Computed values

CdHfF6 (space group R-3)
functional: r2SCAN
remark: without LO-TO splitting
highest optical phonon frequency at Γ: 651 cm-1

ThIr2Zn2 (space group I4/mmm)
functional: r2SCAN
formation energy per atom: -0.6 eV/atom

WRu2B5 (space group P-3m1)
functional: LDA
TDDFT absorption depth at 30.4 nm: 24.9 nm
TDDFT absorption depth at 58.4 nm: 5.7 nm
reflectivity at 30.4 nm (TDDFT): 0.88 %
reflectivity at 58.4 nm (TDDFT): 39.5 %

HfBeZn (space group P63/mmc)
functional: r2SCAN
formation energy per atom: -0.2 eV/atom